| formula | space group | method | bulk modulus K [GPa] |
|---|---|---|---|
| Mo2NiB4 | Immm, no. 71 | DFT (r2SCAN) | 288 |
| Y2Bi12PtRuO24 | R-3, no. 148 | DFT (r2SCAN) | 66 |
| NaCl-type thulium antimonide | - | r2SCAN+rVV10 | 70 |
| Ba6Zn2Ta3WO18 | I4/mmm, no. 139 | DFT (r2SCAN) | 145 |
| Pt4Cu3 | R-3m, no. 166 | DFT (r2SCAN) | 226 |
| La3Sb2Se3 | I4/mmm | DFT (r2SCAN) | 59 |
| tin ditelluride | Pa-3, no. 205 | DFT (r2SCAN) | 32 |
| GaB4As5 | I-4 | r2SCAN+rVV10 | 124 |
| Bi10MnTe7 | P3m1, no. 156 | r2SCAN+rVV10 | 35 |
| Ni9Al6Si10 | Imm2, no. 44 | DFT (r2SCAN) | 165 |
| Ti5SiSb3 | Cmcm | DFT (r2SCAN) | 115 |
| Ir2Be2Zn | I4/mmm, no. 139 | DFT (r2SCAN) | 220 |